compound, system, method, remark, longitudinal sound speed along c at open circuit [km/s]
wurtzite AlN co-doped with Mg (16.7% of cation sites) and Ti (16.7% of cation sites), "(0001) film at +2% biaxial strain, one quasi-random Al32Mg8Ti8N48 cell", PBEsol, not checked against measurements, 8.42
wurtzite AlN co-doped with Mg (4.17% of cation sites) and V (2.08% of cation sites), "stress-free, one quasi-random Al45Mg2VN48 cell", HSE06, -, 10.82
wurtzite Al0.75Sc0.25N with charge-compensating vacancies on 4.17% of cation sites and 4.17% of N sites, "stress-free, one quasi-random Al34Sc12N46 cell", LDA, -, 8.28
wurtzite AlN with Ge on 12.5% of the cation sites and compensating vacancies on 4.17% of the cation sites, "stress-free, one quasi-random Al40Ge6N48 cell", r2SCAN, -, 10.24
wurtzite AlN with Zn on 16.7% of the cation sites and Zr on 16.7% of the cation sites, "(0001) film at -1% biaxial strain, one quasi-random Al32Zn8Zr8N48 cell", r2SCAN+rVV10, not checked against measurements, 8.61
wurtzite-type AlN with indium substituted on 8.33% of the cation sites, "(0001) film at -1% biaxial strain, one quasi-random Al44In4N48 cell", r2SCAN, not checked against measurements, 10.50
wurtzite-type Al0.67Sc0.33N with lanthanum substituted on 8.33% of the cation sites, "(0001) film at +2% biaxial strain, one quasi-random Al28Sc16La4N48 cell", PBEsol, not checked against measurements, 7.65
wurtzite GaN co-doped with Ca (16.7% of cation sites) and Ta (8.33% of cation sites), "stress-free, one quasi-random Ga36Ca8Ta4N48 cell", r2SCAN+rVV10, not checked against measurements, 6.68
wurtzite-type AlN with scandium substituted on 50% of the cation sites, "stress-free, one quasi-random Al24Sc24N48 cell", HSE06, -, 7.93
wurtzite-type AlN with gadolinium substituted on 33.3% of the cation sites, "(0001) film at +1% biaxial strain, one quasi-random Al32Gd16N48 cell", LDA, not checked against measurements, 6.79
wurtzite-type AlN with yttrium substituted on 33.3% of the cation sites, "(0001) film at +2% biaxial strain, one quasi-random Al32Y16N48 cell", LDA, not checked against measurements, 7.79
wurtzite GaN co-doped with Ca (8.33% of cation sites) and Zr (8.33% of cation sites), "(0001) film at -2% biaxial strain, one quasi-random Ga40Ca4Zr4N48 cell", LDA, not checked against measurements, 7.56
wurtzite AlN co-doped with Ca (16.7% of cation sites) and Ti (16.7% of cation sites), "(0001) film at -1% biaxial strain, one quasi-random Al32Ca8Ti8N48 cell", PBEsol, not checked against measurements, 8.79
wurtzite-type AlN with indium substituted on 33.3% of the cation sites, "stress-free, one quasi-random Al32In16N48 cell", r2SCAN+rVV10, -, 8.47
wurtzite ZnO co-doped with Na (16.7% of cation sites) and Ga (16.7% of cation sites), "stress-free, one quasi-random Zn32Na8Ga8O48 cell", HSE06, not checked against measurements, 5.89
wurtzite GaN co-doped with Zn (8.33% of cation sites) and Zr (8.33% of cation sites), "(0001) film at 0% biaxial strain, one quasi-random Ga40Zn4Zr4N48 cell", r2SCAN, not checked against measurements, 7.54
wurtzite-type ZnO with magnesium substituted on 33.3% of the cation sites, "stress-free, one quasi-random Zn32Mg16O48 cell", HSE06, not checked against measurements, 6.85
wurtzite Zn0.67Mg0.33O with uncompensated vacancies on 2.08% of the O sites, "stress-free, one quasi-random Zn32Mg16O47 cell", HSE06, not checked against measurements, 6.68
"wurtzite AlN doped with 8.33% La on the cation sites, with the dopants aligned in continuous columns along the c axis", "stress-free, Al44La4N48 cell", r2SCAN, -, 10.32
wurtzite-type ZnO with cadmium substituted on 8.33% of the cation sites, "stress-free, one quasi-random Zn44Cd4O48 cell", r2SCAN+rVV10, not checked against measurements, 6.25
wurtzite GaN with Sc on 50% of the cation sites, "(0001) film at -1% biaxial strain, one quasi-random Ga24Sc24N48 cell", LDA, not checked against measurements, 6.57
wurtzite AlN with Be on 12.5% of the cation sites and Sn on 12.5% of the cation sites, "stress-free, one quasi-random Al36Be6Sn6N48 cell", r2SCAN+rVV10, -, 9.69
wurtzite GaN co-doped with Mg (8.33% of cation sites) and Hf (8.33% of cation sites), "(0001) film at +2% biaxial strain, one quasi-random Ga40Mg4Hf4N48 cell", PBEsol, not checked against measurements, 6.88
"wurtzite AlN with Mg on 25% of the cation sites and Zr on 25% of the cation sites, with the dopants filling whole columns along c", "stress-free, Al24Mg12Zr12N48 cell", PBEsol, -, 7.78
wurtzite AlN co-doped with Li (4.17% of cation sites) and Ta (4.17% of cation sites), "stress-free, one quasi-random Al44Li2Ta2N48 cell", LDA, -, 9.71
wurtzite GaN co-doped with Zn (8.33% of cation sites) and Ti (8.33% of cation sites), "(0001) film at 0% biaxial strain, one quasi-random Ga40Zn4Ti4N48 cell", LDA, not checked against measurements, 7.80
wurtzite AlN co-doped with Be (25% of cation sites) and Ti (25% of cation sites), "stress-free, one quasi-random Al24Be12Ti12N48 cell", LDA, linear only in small strains, 8.59
wurtzite-type Al0.75Sc0.25N with lanthanum substituted on 16.7% of the cation sites, "(0001) film at -1% biaxial strain, one quasi-random Al28Sc12La8N48 cell", r2SCAN, not checked against measurements, 7.73
wurtzite ZnO with La on 8.33% of the cation sites and compensating vacancies on 4.17% of the cation sites, "stress-free, one quasi-random Zn42La4O48 cell", HSE06, not checked against measurements, 6.10
hexagonal wurtzite Al0.75Sc0.25N with 4.17% anion-site P doping, "stress-free, one quasi-random Al36Sc12P2N46 cell", r2SCAN, -, 9.48
wurtzite-type AlN with lutetium substituted on 8.33% of the cation sites, "(0001) film at +3% biaxial strain, one quasi-random Al44Lu4N48 cell", LDA, not checked against measurements, 8.68
wurtzite AlN with Zn on 12.5% of the cation sites and Ge on 12.5% of the cation sites, "stress-free, one quasi-random Al36Zn6Ge6N48 cell", r2SCAN, -, 9.89